Task: estimate the GFN1-xTB (tight binding) result for Ge3C (space group R3m).
Answer: DOS near EF (about ±0.4 eV) 0.131 states/eV per atom

Q: What does GGA-PBE give for a neutral oxygen interstitial defect (O(i)) in ordered Zr0.5Ti0.5N (space group R-3m) (28-atom supercell)?
A: The DOS near EF (about ±0.4 eV) is 0.356 states/eV per atom.

Q: What does GGA-PBE give for the (110) surface plane of TiCo2Al (space group P4/mmm) (4.2 Å slab)?
A: The mean nearest-neighbor separation is 2.418 Å, the z_max − z_min of the slab's atomic positions is 2.322 Å and the minimum nearest-neighbour distance is 2.401 Å.

Q: What does PET-OMat-S (machine-learned potential) give for a neutral As-on-P antisite in In2PAs (space group P-4m2) (32-atom cell, from the pure elements)?
A: The ΔEf is -0.02 eV.

Task: estimate the GGA-PBEsol result for Ti3GeO8 (space group P3m1).
Answer: ω_max(Γ) of the simulation cell 1016 cm^-1

Q: What does GGA-PBEsol give for the (11-20) surface plane of Al3P2As (space group P3m1) (5.9 Å slab)?
A: The E_vac − E_CBM is 5.22 eV.

Q: What does GGA-PBE give for the (11-20) surface plane of ordered Cd0.8Hg0.2S0.2Se0.8 (space group R3m) (6.4 Å slab)?
A: The E_vac − E_CBM is 4.04 eV.

Q: What does MACE-MPA-0 (machine-learned potential) give for Sc3Hf2ZrFeTe2 (space group Amm2)?
A: The bulk modulus B is 80 GPa.

Q: What does GGA-PBEsol give for CdZn2SeTe2 (space group P3m1) (remark: doubtful: the gap is so narrow that the bands may be inverted)?
A: The effective mass of electrons is 0.05 m_e.

Q: What does revPBE give for a neutral hafnium vacancy (V(Hf)) in HfTi2N3 (space group P-3m1) (24-atom supercell)?
A: The DOS near EF (about ±0.4 eV) is 0.355 states/eV per atom.

Q: What does GGA-PBEsol give for ZrGeSi4N8 (space group C2/m)?
A: The average distance between Ge and its 6 nearest neighbours is 2.007 Å and the average distance between Zr and its 6 nearest neighbours is 2.101 Å.

Task: estimate the revPBE result for HfZr2N4 (space group Imma) (remark: doubtful).
Answer: hole effective mass mh* harmonically averaged over directions 0.631 m_e